tetragonal Mo5Ge3 (100) on orthorhombic Sr2Si (100), coincidence cell 2 by r2SCAN+rVV10 → shortest distance across 2.55 Å, interface dipole 2.15 eV
orthorhombic ScAlN2 (110) [wurtzite (10-10)] on trigonal AlAsO4 (01-12) by r2SCAN+rVV10 → shortest distance across 1.75 Å, interface dipole -0.520 eV
Fm-3m Ca(100) on P63/mmc BaAgP(10-10) by r2SCAN+rVV10 → shortest distance across 2.75 Å, interface dipole -0.678 eV
cubic Ca4Al6O13 (100) on cubic Si (100) by r2SCAN+rVV10 → shortest distance across 1.67 Å, interface dipole -2.96 eV
hexagonal NbB2 (10-11) on cubic MgO (100) by r2SCAN+rVV10 → shortest distance across 2.47 Å, interface dipole 1.57 eV
tetragonal CuAl2 (110) on hexagonal BaAgSb (11-20), coincidence cell 3 by r2SCAN+rVV10 → shortest distance across 2.55 Å, interface dipole 1.03 eV
hexagonal Ti3SiC2 (0001) on cubic MgO (100), coincidence cell 2 by r2SCAN+rVV10 → shortest distance across 2.09 Å, interface dipole 3.05 eV
orthorhombic CuTe (001) on tetragonal ZnIn2Te4 (100) by r2SCAN+rVV10 → shortest distance across 3.80 Å, interface dipole -0.121 eV